Within DFT-PBEsol, CsSbTe₂ (No. 166) is found to have a bulk modulus of 28 GPa. YTiB₄ (No. 191) was studied in HSE12, where its bulk modulus equals 218 GPa.